At the TASK level, rhombohedral lithium hexafluorogermanate (space group R3, rhombohedral) shows an average electron effective mass of 1.44 m_e.